Within r2SCAN+rVV10, the clean Al(100) surface after uptake of 18.9 S atoms/nm² (1.27 nm² cell) (remark: a rebuilt layer, which a real surface needn't reach) is found to have a mean Bader charge (added S bonded to 3 Al) of -1.57 e and a mean S-Al bond length (added S bonded to 3 Al) of 2.320 Å.
Within r2SCAN+rVV10, a rearranged form of bare monoclinic ZrO2(001), after adsorbing 2.8 HF per nm² (1.07 nm² cell) (remark: a rebuilt layer, which a real surface needn't reach) is found to have a mean Bader charge (added F bonded to 2 Zr) of -0.78 e and a mean F-Zr bond length (added F bonded to 2 Zr) of 2.167 Å.
Within r2SCAN+rVV10, hydroxylated, reconstructed tetragonal SrTiO₃(001) with a SrO termination, twofold Sr-bridging OH and lattice OH, after adsorbing 6.6 HCl per nm² (1.21 nm² cell) (remark: a rebuilt layer, which a real surface needn't reach) is found to have a mean Bader charge (added Cl bonded to 1 Sr) of -0.80 e and a mean Cl-Sr bond length (added Cl bonded to 1 Sr) of 2.827 Å.
the initially bare GaN(10-10) surface at HBr coverage of 9.1 nm⁻² (0.99 nm² cell) was studied in r2SCAN+rVV10 (remark: a rebuilt layer, which a real surface needn't reach), where its mean Bader charge (added H bonded to 1 N) equals 0.41 e and its mean H-N bond length (added H bonded to 1 N) equals 1.026 Å.